DFT results

compound  symmetry  case  method  remark  electron affinity [eV]  expt.
CsTlClI(110) slab  P4mm, tetragonal  6.8 Å thick film  r2SCAN meta-GGA  -  1.28  -
SnGeSb$_4$Te$_8$  P2/m, monoclinic  2D form, N = 2 layers  DFT-LDA  -  4.55  -
ordered GaTe$_{0.5}$Se$_{0.5}$  -  2D form  DFT (PBEsol)  doubtful  3.83  -
CaBr$_2$  -  (001) thin film, thickness of about 11 Å, with substitution of the outermost Ca by Sn  DFT-LDA  -  3.64  -
Cu$_2$ZrWO$_6$(11$\bar{2}$0) slab  R$\bar{3}$, rhombohedral  10.4 Å thick film  DFT (PBEsol)  -  4.72  -
ferroelectric orthorhombic ZrO$_2$(100) slab  -  7.9 Å thick film  DFT (PBEsol)  -  3.77  ZrO2 (phase not stated): electron affinity 2.07 eV
ScAlO$_3$(11$\bar{2}$0) slab  R3c, rhombohedral  5.1 Å thick film  DFT (PBEsol)  -  2.75  -
wurtzite MgO(10$\bar{1}$0) slab  P6$_3$mc, hexagonal  11.4 Å thick film  DFT (PBEsol)  -  2.60  MgO (rocksalt, Fm-3m): electron affinity 0.85 eV (300 K)
double perovskite MgLa$_2$TiO$_6$(010) slab  -  5.7 Å thick film  DFT-LDA  -  2.26  -
TiGeO$_4$(010) slab  Cmmm, orthorhombic  6.5 Å thick film  HSEsol  -  5.76  -
rock-salt MgS(001) slab  Fm$\bar{3}$m, cubic  7.8 Å thick film  AM05  -  2.72  -
SnPb$_2$Mg$_3$Se$_6$(010) slab  C2/m, monoclinic  12.4 Å thick film  DFT (PBEsol)  -  3.54  -